HISS run on Ta5Mo2 [R-3m], (0001) surface, 13.0 Å film (remark: doubtful: it includes the strain energy of another functional's geometry) finished: surface formation energy = 3.87 J m⁻²
HSE06 run on HgZn₂Te₃ [#8], V_Hg[0] (site 1 of 2), 36-site supercell (remark: doubtful: the k-mesh, or the interpolation on it, may be too coarse) finished: theoretical max. energy gap near EF = 1.116 eV, total spin moment per cell = 2 μ_B, highest spin magnetic moment among all atomic sites = 0.188 μ_B